Q: What does PBEsol give for CaSO₄ (space group F-43m) (at 1 gigapascals)?
A: The unit-cell parameter a is 8.409 Å, the density is 1.521 g/cm³, the mean nearest-neighbor separation is 1.592 Å, the shortest Ca nearest-neighbour distance is 2.163 Å, the largest Ca–ligand distance in the first coordination shell is 2.163 Å and the volume change is -1.968 %.
As measured, CaSO4 (anhydrite, Cmcm) at ambient pressure has a density of 2.98 g/cm³.